Calculated properties

GGA-PBEsol predicts that trigonal ErRb3P2O8 in P-3m1, no. 164 has an a-axis length of 5.685 Å and a lattice parameter c of 7.987 Å.
HISS gives the (10-10) surface plane of hexagonal Mo3BaSe3 in P63/m, no. 176 (7.7 Å slab) a mean density of states in a window of roughly ±0.2 eV centred on EF of 0.207 states/eV per atom.
MACE-MPA-0 (machine-learned potential) predicts that monoclinic Al3PAs2 in C2, no. 5 has a compression modulus of 89 GPa.
PET-OMat-S (machine-learned potential) gives hexagonal ZnSc6Te2 in P-62m, no. 189 an elastic stiffness constant C44 of 51.79 GPa, a νH of 0.281, an isotropic aggregate VP of 4.921 km/s, a transverse wave speed cT in a polycrystalline solid of 2.714 km/s and an elastic-constant Debye temperature TD of 318.7 K.
r²SCAN predicts that Fe3Ga2Si4 in Cmcm has an E_form of -0.1 eV per atom.
GGA-PBEsol gives a (10-10) film of PrCd2 (about 9 Å thick, with Li for the outermost Cd) a mean nearest-neighbour (NN) spacing of 3.013 Å, a distance between the outermost atomic planes of 7.675 Å and a distance from a substituted site to the nearest host atom in the film of 2.987 Å.
GGA-PBEsol predicts that Lu substituting for Sc (site 2 of 2) in Sc8GeAs5 in I-4 (1 in 16) has a ΔE_sub of 0.2 eV.
optB88-vdW gives the (100) surface of La2Ir2Pt2P3 in I-4m2 (8.2 Å film) a mean density of states in a window of roughly ±0.2 eV centred on EF of 0.522 states/eV per atom.
r2SCAN+SOC gives the (101) surface plane of tetragonal PtRh4Ti5 in P4/mmm, no. 123 (11.4 Å slab) a WF of 4.0 eV.
rev-vdW-DF2 gives the (100) surface plane of tetragonal BiAu2Y2 in P4/mbm, no. 127 (3.9 Å slab) a mean density of states in a window of roughly ±0.2 eV centred on EF of 0.623 states/eV per atom.
SOGGA gives the (110) surface plane of tetragonal NiPt3Fe4 in P4/mmm, no. 123 (7.5 Å slab) a net spin moment of 1.7 μB/atom.
HSE gives the (100) surface of Ag2Cu3 in P4/mmm (6.9 Å film) a calculated band gap of 0.0 eV.
DFT-LDA gives tetragonal Al6AuSr in P4/mmm, no. 123 a V/N of 20 Å^3/atom.
HSE12s predicts that the (010) surface of Rb2CaSn2Se4 in C2/m (8.3 Å film) has an ionization potential of 4.5 eV.
r²SCAN gives a neutral Se-on-Te antisite in Sn3TeSe3 in P21/m (28-atom cell) an average outward relaxation of the first-neighbor shell around the defect of -0.034 Å and a maximum change in position of a host atom of 0.104 Å.
DD-r2SCANH gives a Se substitutional on O (SeO) (site 1 of 4) in monoclinic Sr2GeO4 (strontium orthogermanate) in P21/c, no. 14 (substituted fraction x = 1/16) a calculated largest Eg near the Fermi energy of 6.050 eV and a calculated HOMO-LUMO gap of 6.050 eV.
rVV10 gives orthorhombic Sn3GeS4Se4 in P222, no. 16 a calculated band gap of 0.9 eV.
GGA-PBEsol gives monoclinic Sc6As2SeS in Pm, no. 6 an E_form of -1.3 eV per atom.
HSEsol+SOC gives the (100) surface plane of orthorhombic Sn2PbTe3 in Immm, no. 71 (9.0 Å slab) a conduction band minimum below the vacuum level of 4.0 eV.
r²SCAN predicts that GaAlS2Se in Cm has a V/N of 23 Å^3/atom.
EAM (force field) predicts that the (110) surface plane of cubic AlCuFeTi in F-43m, no. 216 (4.1 Å slab) has a surface energy per unit area of 1.5 J m-2.
r²SCAN predicts that a Mn substitutional on As (MnAs) (site 3 of 4) in monoclinic zinc diarsenide (substituted fraction x = 1/16) has an a-axis length of 9.390 Å, a lattice constant b of 7.681 Å, a lattice parameter c of 8.048 Å, a mean dopant–neighbour distance over the 4 closest atoms of 2.618 Å and a relative change in volume per atom of 0.884 %.
HSE predicts that neutral Li at an interstitial site (Li(i)) in monoclinic SrCaSiO4 (calcium strontium orthosilicate) in P21/m, no. 11 (28-atom supercell, referenced to the pure elements) (remark: doubtful: it includes the strain energy of another functional's geometry) has an E_form of 1.9 eV.
HSE predicts that tetragonal PbSrBa2O5 in P-42m, no. 111 has a mass density of 5.930 g/cm3, a mean nearest-neighbour (NN) spacing of 2.308 Å, an a-axis length of 5.839 Å, a lattice parameter c of 5.334 Å, an avg. distance from Ba to its 6 NNs of 2.739 Å and an avg. distance from Sr to its 6 NNs of 2.610 Å.